Formula, System, Method, Lattice constant a [Å], Lattice constant c [Å], Density [g/cm³], Mean distance to the nearest neighbour [Å], Shortest distance from C to its first shell of neighbours [Å], Longest distance from C to its first shell of neighbours [Å], lab value
MAX-phase Ta2GaC, (0001)-plane biaxial strain: -2%, DFT-r2SCAN, 3.046, 13.83, 13.26, 2.327, 2.166, 2.166, "unstrained Ta2GaC (MAX phase, P63/mmc): a = 3.1, c = 13.57 Å; unstrained Ta2GaC (P63/mmc): density 13.05 g/cm³ (theoretical density from lattice parameters)"